Computed values

## monoclinic Mg₅ZnO₆ (space group C2/m), (10-1) slab, top layer Mg₅ZnO₆, then Mg₅ZnO₆, from the bulk band edges
hybrid DFT (HSE06) results
ionization potential: 5.91 eV

## orthorhombic KY(SeO₃)₂ (space group Pnma), (101) slab, top layer O, then 2 K, from the bulk band edges
hybrid DFT (HSE06) results
ionization potential: 6.39 eV

## triclinic K₆Pb₂O₅ (space group P-1), (12-2) slab, top layer O, then K₆Pb₂O₄, from the bulk band edges
hybrid DFT (HSE06) results
ionization potential: 3.68 eV

## aeschynite-type YCrWO₆, (210) slab, top layer O (out of 7 O), then 3 O, O, YW, Cr, CrW, 6 O (out of 7 O) and O, from the bulk band edges
hybrid DFT (HSE06) results
ionization potential: 7.01 eV